First-principles data

Formula; Symmetry; Case; Method; Remark; Result
GaGd4Hg2Pt; #47; -1.5% [010] uniaxial strain; r2SCAN; -; mean atomic volume 24.1 Å3/atom
NiRh2Se6; #12; -; optPBE-vdW; doubtful: it includes the strain energy of another functional's geometry; E_form -0.32 eV/atom